## orthorhombic Al3GaTi4 (No. 65), neutral vacancy on the aluminum sublattice (next to 3 Al, 1 Ga and 8 Ti), vs. pure elements, 32 atoms/cell
PBE results
remark: doubtful: it includes the strain energy of another functional's geometry
ΔE_f: 2.49 eV

## Zr2W2C3 (R3m), Fe substituting for W (site 1 of 2), 1 in 8
WC results
density of states within about 0.4 eV of the Fermi energy: 0.393 states/eV per atom
spin polarization near E_F: -7.70 %
net spin magnetic moment per cell: 2.234 μ_B
maximum atom-resolved spin moment: 2.124 μ_B

## Na2SeO4 (Fddd), neutral Na interstitial, 28-atom cell
PBE results
greatest distance moved by any host atom: 0.466 Å

## orthorhombic SiGe (No. 40), (010)-oriented surface, hydrogen-terminated film, 22.2 Å thick
PBEsol results
electron affinity: 3.93 eV

## WSeTe (P63mc), sheet, 3 layers
HSE03 results
remark: doubtful
ionization potential (IP): 3.46 eV

## orthorhombic HgCdS2 (No. 31), (100)-oriented surface, 8.5 Å slab
PBE results
calculated lowest direct bandgap: 1.325 eV

## orthorhombic NbTaP2 (No. 25), sulfur-on-phosphorus substitution (next to 2 Nb and 4 Ta), 6.25% S doping
PBEsol results
a: 3.284 Å
cell length b: 3.310 Å
c-axis lattice parameter: 5.694 Å
mean distance between the dopant and its 6 nearest neighbours: 2.519 Å
relative change in mean atomic volume: -0.243 %

## monoclinic Ga2PAs (No. 6), neutral vacancy on the gallium sublattice (site 6 of 6), vs. pure elements, 24 atoms/cell
r2SCAN results
remark: doubtful
ΔE_f: 4.23 eV